Simulation summary

Crystal	Symmetry	Functional	E$_{f}$ [eV atom⁻¹]
Fr$_{2}$CdH$_{4}$	I4/mmm	PBEsol	-0.09
HfCo$_{3}$B	Pm$\bar{3}$m	HSE06	-0.11
Mo$_{3}$Ni	Cmmm	PBEsol	0.04
SrCu2Si2	I4/mmm	PBEsol	-0.41
InAuSn	I4/mmm	HSE06	-0.03
BaSrAg$_{2}$Ge$_{6}$	Amm2	PBEsol	-0.37
Be$_{2}$SnZn$_{2}$Te$_{5}$	Imm2	r²SCAN	-0.36
CaLaSi$_{2}$	Amm2	LDA	-0.67
Zr6N	P-31m	PBEsol	-0.57
AlZr4InC2	P-6m2	r²SCAN	-0.82
Pb$_{4}$STe$_{3}$	C2/m	r²SCAN	-0.53
Cu2Ge4Sb5As	Cm	HSE06	0.03